Computed values

We ran r²SCAN+rVV10 on bis(cyclopentadienyl)ruthenium adsorbed on a full inhibitor layer of pyridine (bound by pyridine → pyridine*; 2.5 per nm²), less one molecule per cell, on clean Ru(0001) (lateral cell area: 1.57 nm²) and found that its closest Ru···Ru contact between the adsorbed molecule and the surface is 2.53 Å, its shortest distance from the molecule's H to the surface's Ru is 1.78 Å, its precursor Ru height relative to the top of the undisturbed layer (highest heavy atom) is -0.1 Å and its Bader charge of the adsorbate is -0.23 e.